[r2SCAN meta-GGA] Ag3B5O9 (P212121), temperature: 450: κL along c at 450 K (r2SCAN-BTE) = 1.27 W/(m·K)